amorphous InGaZnO$_{4}$ with a low mass density of 5.24 g cm⁻³, O atom (neighbours Ga at 1.80 Å (which has 3 O), Zn at 1.93 Å (4 O), Zn at 1.95 Å (4 O); 2.88 Å from the defect) at an O vacancy holding two H (charge 0; as two H on metals; the missing O was bonded to 2 Ga and 1 Zn; nearest metals Ga at 1.7 Å, Ga at 1.9 Å, Zn at 3.4 Å, In at 3.9 Å and Ga at 4.1 Å)
functional: r2SCAN meta-GGA
remark: such values missed their lab check; a learned potential made the glass
quadrupole coupling C_Q of ¹⁷O: -4.94 MHz
field-gradient asymmetry η: 0.83